DFT results

CsRbTe (space group P4/nmm) (ε<sub>biax</sub> = +1.5% in the (001) plane) was studied in hybrid DFT (HSE06), where its calculated bandgap equals 2.6 eV. Within optB86b-vdW, As<sub>2</sub>CaP<sub>2</sub>Pd<sub>2</sub> (space group Immm) is found to have a near-Fermi-level density of states (DOS, window half-width ≈ 0.4 eV) of 0.272 states/eV per atom. Al<sub>2</sub>GaN<sub>3</sub> (space group P4/nmm) (ε<sub>biax</sub> = -2.4% in the (110) plane) was studied in DFT (r2SCAN), where its strain perpendicular to the (110) plane equals 2.200 %. pyrochlore Lu<sub>2</sub>O<sub>7</sub>V<sub>2</sub> (space group Fd-3m) (+2.4% uniaxial deformation along [110], cell otherwise fixed) was studied in DFT (r2SCAN), where its lowest zone-centre optic mode frequency (negative when imaginary) equals -123.6 1/cm. Within HSE06+D3(BJ), Ga<sub>3</sub>Ge<sub>3</sub>S<sub>2</sub>Sb<sub>3</sub>Se (space group P31m) (+1% strain applied along the [11-20] axis) (remark: without LO-TO splitting) is found to have a top zone-centre optical mode of 311 1/cm. AlCuNi<sub>2</sub> (space group P4/mmm) was studied in hybrid DFT (HSE06), where its bulk modulus B equals 175 GPa. Ca2SnS3 (space group Immm) was studied in DFT (r2SCAN), where its long-wavelength index of refraction (isotropic average) equals 2.817. Within r2SCAN+D3(BJ), AsCoO<sub>4</sub> (space group C2/m) is found to have a shortest Co nearest-neighbour distance of 1.894 Å and a maximum first-shell bond length around cobalt of 1.906 Å. Within PET-MAD-S 1.6 (machine-learned potential), K2RbYI6 (space group R3) is found to have a modulus of rigidity (Hill average) of 3.42 GPa, a Young's modulus (Voigt–Reuss–Hill average) of 9.25 GPa, an elastic stiffness c11 of 15.33 GPa, an elastic stiffness c12 of 10.64 GPa, an elastic stiffness c13 of 7.46 GPa and an elastic stiffness c33 of 13.76 GPa. Ba2SrSiCl2 (space group Immm) was studied in optB88-vdW, where its modulus of rigidity (Hill average) equals 13.74 GPa, its Young's modulus (Voigt–Reuss–Hill average) equals 34.76 GPa, its Voigt-Reuss-Hill Poisson ratio ν<sub>VRH</sub> equals 0.265, its longitudinal sound speed in the polycrystalline material equals 3.426 km s⁻¹ and its shear sound speed (polycrystalline) equals 1.938 km s⁻¹. Within PET-MAD-S 1.6 (machine-learned potential), Cl<sub>4</sub>K<sub>2</sub>NaRb (space group P2/m) is found to have an E<sub>form</sub> of -2.2 eV/atom. NiPt2Cu (space group Pmmm) was studied in DFT (LDA), where its near-Fermi-level density of states (DOS, window half-width ≈ 0.2 eV) equals 1.321 states/eV per atom, its average Fermi velocity equals 2.721 10⁵ m/s, its spin polarisation of the electronic states near the Fermi level equals -32.03 % and its largest single-site spin moment (m<sub>max</sub>) equals 0.612 μ_B. CdZn3Se2STe (space group Cm) was studied in PET-OMAD-S (machine-learned potential), where its bulk modulus B equals 58 GPa. Within hybrid DFT (HSE06), CdN<sub>6</sub> (space group C2) is found to have a calculated lowest direct bandgap of 3.480 eV. Within hybrid DFT (HSE06), ordered InP<sub>0.5</sub>Sb<sub>0.5</sub> (space group I-42d) is found to have a calculated lowest direct bandgap of 0.689 eV. Within hybrid DFT (HSE06), Ca<sub>3</sub>Cu<sub>2</sub>Mg (space group P4/mmm) (ε<sub>biax</sub> = -0.5% in the (100) plane) is found to have a calculated bandgap of 0.0 eV. AgCaRh (space group Imma) was studied in MACE-MPA-0 (machine-learned potential) (remark: without LO-TO splitting), where its top zone-centre optical mode equals 203 1/cm. Within DFT (r2SCAN), AlLuO<sub>6</sub>Y<sub>2</sub> (space group R-3) (ε<sub>biax</sub> = -1% in the (10-10) plane) is found to have a c of 13.20 Å, a ρ<sub>calc</sub> of 6.632 g/cm^3, an average nearest-neighbor distance of 1.999 Å, a shortest Lu nearest-neighbour distance of 2.170 Å, a maximum first-shell bond length around lutetium of 2.185 Å and a strain perpendicular to the (10-10) plane of 0.578 %. MoV<sub>5</sub> (space group P-3m1) (+2.4% (0001) biaxial strain, out-of-plane dimension fixed) was studied in DFT (r2SCAN), where its average nearest-neighbor distance equals 2.563 Å, its shortest V nearest-neighbour distance equals 2.541 Å and its maximum first-shell bond length around vanadium equals 3.100 Å. Within DFT (r2SCAN), AlAu<sub>2</sub>Zr (space group Immm) is found to have a near-Fermi-level density of states (DOS, window half-width ≈ 0.4 eV) of 0.310 states/eV per atom. Within r2SCAN+SOC, Bi<sub>3</sub>Hf<sub>4</sub>Sb<sub>3</sub>Sn<sub>2</sub> (space group Fmm2) is found to have an E<sub>form</sub> of -0.2 eV/atom. K<sub>2</sub>PdSe<sub>2</sub> (space group Immm) was studied in HSE06@PBE, where its calculated lowest direct bandgap equals 2.384 eV. Al<sub>4</sub>LaSc<sub>5</sub> (space group P4/mmm) was studied in PET-OMat-S (machine-learned potential), where its elastic stiffness c44 equals 62.05 GPa, its Voigt-Reuss-Hill Poisson ratio ν<sub>VRH</sub> equals 0.268, its longitudinal sound speed in the polycrystalline material equals 5.228 km s⁻¹, its shear sound speed (polycrystalline) equals 2.942 km s⁻¹ and its elastic Debye temperature θ<sub>D</sub> equals 350.0 K. MgO<sub>6</sub>Sc<sub>2</sub>Si (space group I4/m) was studied in DFT-PBEsol, where its electron band mass equals 1.23 m0. Ca4SiGeO8 (space group F222) was studied in hybrid DFT (HSE06), where its highest Gamma-point phonon wavenumber of the calculated cell equals 913.4 1/cm. RuSbZr (space group F-43m) was studied in r2SCAN+SOC, where its atomic volume equals 21 Å³ per atom. Within hybrid DFT (HSE06), BaCuFeO<sub>5</sub>Y (space group P4mm) (-1% strain applied along the [001] axis) (remark: not the ground state) is found to have an atomic volume of 13 Å³ per atom. Within GAM, Mg<sub>3</sub>O<sub>8</sub>V<sub>2</sub> (space group Cmce) is found to have an atomic volume of 11 Å³ per atom. Al<sub>4</sub>Cu<sub>4</sub>Mo<sub>3</sub>V (space group I4mm) was studied in r2SCAN+SOC, where its near-Fermi-level density of states (DOS, window half-width ≈ 0.4 eV) equals 0.441 states/eV per atom and its excess enthalpy over a mechanical mixture of P4/nmm VCuAl and P4/nmm MoCuAl equals 2.462 meV per atom. MgO<sub>6</sub>Zn<sub>5</sub> (space group P-3m1) (+0.5% strain applied along the [0001] axis) was studied in B3LYP, where its calculated lowest direct bandgap equals 3.507 eV. Within MACE-MPA-0 (machine-learned potential), OSc<sub>2</sub>Se (space group R-3m) is found to have an atomic volume of 15 Å³ per atom. CaLaMg<sub>2</sub> (space group Immm) was studied in HISS, where its calculated bandgap equals 0.0 eV.